First-principles data

Q: What does DFT-PBE give for O3 Ru1 Sr1 (No. 62)?
A: The density of states within about 0.4 eV of the Fermi level is 0.830 states/eV per atom.

Q: What does rev-vdW-DF2 give for La1 Pb2 Sn1 (No. 123) (remark: doubtful)?
A: The density of states within about 0.4 eV of the Fermi level is 0.551 states/eV per atom.